| compound | case | theory | remark | gallium-71 quadrupolar coupling C_Q [MHz] | asymmetry parameter η of the electric field gradient tensor |
|---|---|---|---|---|---|
| amorphous InGaZnO₄ generated with a cooling rate of 270 K/ps | Ga atom (bonded to 4 O at 1.80 to 1.91 Å) (the lower in coupling of 2 such), pristine structure from quench run 7 | DFT (r2SCAN) | such values missed their lab check; a learned potential made the glass | 22.2 | 0.29 |